First-principles data

* cubic Ba2HfO6Sn (#225): r2SCANh heat of formation -3.09 eV atom⁻¹
* LuBiO2Se (Cmcm): r2SCAN+rVV10 heat of formation -2.20 eV atom⁻¹